DFT results

When a substitutional sulfur atom neighboring an oxygen interstitial in elemental silicon (Si) (charge state +2, Cs symmetry) is calculated with HSE06 at r²SCAN's lattice, the O–Si separation averaged over 2 neighbours of the defect's oxygen atom (64-site supercell, single-k-point sampling) is 1.612 Å.